Simulation summary

Crystal	Symmetry	Theory	Remark	Result
CsK2Al3Bi3H3	R3	r2SCAN meta-GGA	-	mean electron effective mass 0.08 m_e
Cs2SrCaH6	Fm-3m	BEEF-vdW	-	lowest optical phonon at the zone centre (negative if imaginary) 54.70 cm⁻¹
Hg2CuSbS4	I-42m	r2SCAN+SOC	-	mean electron effective mass 0.46 m_e
PoGa2S4	I4/m	rVV10+SOC	-	shear modulus (Hill average) 18.23 GPa; Young's modulus (Hill average) 43.61 GPa; elastic constant C11 47.50 GPa; elastic constant C12 0.28 GPa; elastic constant C13 11.65 GPa; elastic constant C33 88.70 GPa
Na2TeBr6	Fm-3m	rSCAN	-	hole mass (harmonic mean over directions) 1.409 m_e
CaCu2SiS4	I-42m	DFT (PBEsol)	-	elastic Debye temperature 269.9 K
Ta2WCO2	Amm2	RPA@r2SCAN	-	formation energy -0.98 eV/atom
Co2CrTe4	P-42m	rVV10	not the ground state	density of states within about 0.2 eV of the Fermi level 0.816 states/eV per atom; spin polarisation near the Fermi level 29.93 %; shear modulus (Hill average) 9.39 GPa; Young's modulus (Hill average) 25.13 GPa; elastic constant C11 47.29 GPa; elastic constant C12 8.56 GPa